Calculated properties

r²SCAN predicts that Ti9O17 (C2/m) has a formation energy from the elements of -3.28 eV atom⁻¹.
HSE predicts that SrCa2ONF (Pnma) has a formation energy from the elements of -2.23 eV atom⁻¹.
r2SCAN+rVV10 predicts that NaCu2Ga3 (P4/nmm) has a formation energy from the elements of -0.02 eV atom⁻¹.
r2SCAN+D4 gives BSe (Cmc21) a formation energy from the elements of -0.24 eV atom⁻¹.
r2SCAN+U+rVV10 gives Ni5O6 (Cm) a formation energy from the elements of -1.05 eV atom⁻¹.
r2SCAN+rVV10 predicts that CuCo3Te6 (P-31m) has a formation energy from the elements of -0.13 eV atom⁻¹.
r2SCAN+U predicts that PtMoO4 (I-4) has a formation energy from the elements of -1.37 eV atom⁻¹.
GGA-PBEsol gives Ba3Sr2Sc4NbO13 (P4/mmm) a formation energy from the elements of -3.19 eV atom⁻¹.
r²SCAN gives gallium sesquioxide (P6_1) a formation energy from the elements of -1.98 eV atom⁻¹. Measurements on Ga2O3 (β, C2/m) find a formation enthalpy of -260.3 kcal/mol (298 K).
r²SCAN gives ReTc3O (P-3m1) a formation energy from the elements of -0.49 eV atom⁻¹.
r2SCAN+rVV10 predicts that SnAs2 (Pa-3) has a formation energy from the elements of -0.05 eV atom⁻¹.
r²SCAN gives ZnBeGe2N4 (I-4) a formation energy from the elements of -0.51 eV atom⁻¹.
r²SCAN predicts that FeSi15H14 (P1) has a formation energy from the elements of 0.06 eV atom⁻¹.
r²SCAN gives Ti4Nb4C4N4H (Imm2) (no spin) a formation energy from the elements of -1.02 eV atom⁻¹.
r²SCAN predicts that Cu7Sb2Te2 (P4mm) has a formation energy from the elements of 0.00 eV atom⁻¹.
r2SCAN+rVV10 predicts that InV3O6 (C2/m) has a formation energy from the elements of -2.30 eV atom⁻¹.
r²SCAN gives SmCo2B2 (I4/mmm) a formation energy from the elements of -0.49 eV atom⁻¹.
r2SCAN+rVV10 gives strontium selenite (P2_1/m) a formation energy from the elements of -2.11 eV atom⁻¹. Experimentally, SrSeO3 (phase not stated) has a formation enthalpy of -250.4 kcal/mol (298 K).
r²SCAN predicts that Mn2Fe8Hg3 (P-4m2) has a formation energy from the elements of 0.06 eV atom⁻¹.
HSEsol gives BaPbSe2 (C2/c) a formation energy from the elements of -1.44 eV atom⁻¹.
r²SCAN gives Ni2BeSi (Pmn21) a formation energy from the elements of -0.46 eV atom⁻¹.
r²SCAN predicts that YAl3C3 (P-31m) has a formation energy from the elements of -0.28 eV atom⁻¹.
r²SCAN gives HgScAlSiO6 (C2) a formation energy from the elements of -2.76 eV atom⁻¹.
r2SCAN+rVV10 gives cubic barium difluoride (Fm-3m) a formation energy from the elements of -4.22 eV atom⁻¹. In the lab, it shows a formation enthalpy of -1207.1 kJ/mol (298 K).
r²SCAN gives Fe5Co6Ga (Immm) a formation energy from the elements of -0.23 eV atom⁻¹.
r²SCAN predicts that Lu2ZnSe4 (R-3m) has a formation energy from the elements of -1.71 eV atom⁻¹.
r2SCAN+rVV10 predicts that Ca2AgSb (Fm-3m) has a formation energy from the elements of -0.76 eV atom⁻¹.
r²SCAN gives Mg3Rh2F12 (P-42_1m) a formation energy from the elements of -2.85 eV atom⁻¹.
HSE predicts that AgAlO2 (P63/mmc) has a formation energy from the elements of -2.03 eV atom⁻¹.
HSE06+D3 predicts that platinum disulphide (R-3m) has a formation energy from the elements of -0.40 eV atom⁻¹. Experimentally, PtS2 (P-3m1) has a formation enthalpy of -110.4 kJ/mol (298 K).
r2SCAN+rVV10 predicts that Zn4Sb2Te3 (P222_1) has a formation energy from the elements of -0.33 eV atom⁻¹.
r²SCAN gives Mo26Sb (R-3m) a formation energy from the elements of 0.15 eV atom⁻¹.